Simulation summary

Calculations on aqueous [Cu(NH3)5(H2O)]³⁺ (octahedral, triplet) with ωB97M-V/SMD//B3LYP-D4 with no outer waters yield a minimum Cu–NH3 Wiberg bond order of 0.26, a maximum Cu-ammine Wiberg bond order of 0.35 and a Wiberg bond order between Cu and coordinated water of 0.16. Calculations on aqueous-phase [Cu(NH₃)₃(H₂O)₃]3+ (octahedral, singlet) with ωB97M-V/SMD//B3LYP-D4 with no outer waters yield a minimum Cu–NH3 Wiberg bond order of 0.37, a maximum Cu-ammine Wiberg bond order of 0.42, a minimum copper–water Wiberg bond index of 0.06 and a largest Cu–O(water) Wiberg bond index of 0.22.